DFT (PBEsol) run on half-Heusler TiCoAs (space group F-43m), at 2.5 GPa finished: lattice constant a = 5.513 Å, density = 7.202 g/cm³, mean distance to the nearest neighbour = 2.387 Å, shortest distance from Co to its first shell of neighbours = 2.387 Å, longest distance from Co to its first shell of neighbours = 2.387 Å, change in volume = -1.317 %
DFT (r2SCAN) run on Cs2Tl2Br3Cl3 (space group Fmm2), +1.6% uniaxial strain along [010], other dimensions held finished: mean electron mass = 0.29 electron masses
DFT (PBEsol) run on InTaSe2 (space group P-6m2) finished: lattice constant a = 3.387 Å, lattice constant c = 9.219 Å, density = 8.225 g/cm³, mean distance to the nearest neighbour = 2.664 Å, shortest distance from Ta to its first shell of neighbours = 2.572 Å, longest distance from Ta to its first shell of neighbours = 2.572 Å
PBE+U run on Cd8Pd4Eu3 (space group Fm-3m) finished: energy of formation = -0.42 eV per atom
PBE+D3(BJ) run on PbSi2N4 (space group Cc) finished: calculated band gap = 0.93 eV
DFT (LDA) run on SnGaMn6C2 (space group P4/mmm) finished: energy of formation = -0.10 eV per atom
DFT (LDA) run on WN (space group P63/mmc) finished: density of states within about 0.2 eV of the Fermi level = 0.305 states/eV per atom
DFT (PBEsol) run on GeSSe, sheet (remark: without LO-TO splitting) finished: top optical phonon = 359 cm⁻¹